BaHfN2 (001) covered by CaS (100) / r2SCAN+rVV10 with HSE06 band edges / valence offset (film less substrate): -0.701 eV / conduction offset (film less substrate): 0.553 eV